## scheelite ThGeO4
PBEsol results
remark: doubtful
hole eff. mass (directional harmonic avg.): 1.633 m_0

## Bi2FeAlO6 [Pmm2]
vdW-DF-C09 results
remark: not the ground state
net magnetization: 0.50 μB per atom